Simulation summary

When hexagonal Nd3CuSnS7 (space group P63, hexagonal) is calculated with r²SCAN, the compression modulus is 57 GPa.

When MgRh$_{4}$Y$_{5}$ (space group P4/mmm, no. 123) is calculated with r²SCAN, the optical dielectric constant (real part, 633 nm) is -4.0 and the imaginary relative permittivity (2nk) at 633 nm is 9.3.